Simulation summary

1. orthorhombic Ag2WO4 (space group Pnnm), O monovacancy, Wyck. 8h, x/a = 0.19, y/b = 0.42, z/c = 0.26, μi fixed by equilibrium with the decomposition phases: r2SCAN with HSE06 band edges (remark: further charges may be stable) defect formation energy at the valence band maximum (q = +2) -0.39 eV, defect formation energy at the valence band maximum (q = +1) 1.63 eV, defect formation energy at the valence band maximum (q = 0) 3.13 eV, defect formation energy at the valence band maximum (q = -1) 5.62 eV
2. trigonal BaCu2GeSe4 (space group P3121), F on the Se site, 6c position, (x, y, z) = (0.04, 0.53, 0.05), growth chemical potentials minimizing the defect's E_form: r2SCAN+rVV10 with HSE06 band edges defect formation energy at the valence band maximum (q = +1) 1.13 eV, defect formation energy at the valence band maximum (q = 0) 2.69 eV, defect formation energy at the valence band maximum (q = -1) 2.74 eV